r²SCAN gives N on O's site in wurtzite ZnO in P63mc (charge 0, Cs but nearly C3v symmetry) an average N–Zn bond length over 4 bonds to the defect N of 1.950 Å and a total spin magnetic moment of 1 Bohr magnetons.